Formula  Symmetry  Case  Method  Result
Mn₄LuGe₂  P4₂/mnm, no. 136  transition: Néel  PBE force theorem  Curie-Weiss temperature by the force theorem -562 K
NiCs₂Cl₅  P4/mmm, no. 123  transition: Néel  PBE force theorem  Curie-Weiss temperature by the force theorem -188 K; magnon bandwidth by the force theorem 305 meV; magnon speed by the force theorem 226.5 km/s
Rb2NiMnCl6  P4/mmm  transition: Néel  PBE force theorem  Curie-Weiss temperature by the force theorem -506 K; magnon bandwidth by the force theorem 293 meV; magnon speed by the force theorem 41.7 km/s
Cr₅KSe₈  P2/m, no. 10  transition: Curie  PBE force theorem  Curie-Weiss temperature by the force theorem 186 K; magnon bandwidth by the force theorem 68 meV; spin-wave stiffness by the force theorem 42 meV Å²
Re₂Mn₃Cl₁₄  C2, no. 5  transition: Curie  PBE force theorem  Curie-Weiss temperature by the force theorem -420 K
NiCoMnGe  F4̄3m, no. 216  transition: Curie  PBE force theorem  Curie-Weiss temperature by the force theorem 613 K; magnon bandwidth by the force theorem 316 meV; spin-wave stiffness by the force theorem 255 meV Å²
CoF3  C2/c  transition: Néel  PBE force theorem  Curie-Weiss temperature by the force theorem 35 K; magnon bandwidth by the force theorem 54 meV; magnon speed by the force theorem 14.9 km/s
GaCo₄Mn₂As  P4/mmm, no. 123  transition: Curie  PBE force theorem  Curie-Weiss temperature by the force theorem 903 K; magnon bandwidth by the force theorem 622 meV; spin-wave stiffness by the force theorem 624 meV Å²
RuCrSr₂O₆  Cmc2₁, no. 36  transition: Curie  PBE force theorem  Curie-Weiss temperature by the force theorem -811 K; magnon bandwidth by the force theorem 249 meV
PdMnTl₂F₆  P4/mmm, no. 123  transition: Néel  PBE force theorem  Curie-Weiss temperature by the force theorem -252 K; magnon bandwidth by the force theorem 400 meV; magnon speed by the force theorem 31.6 km/s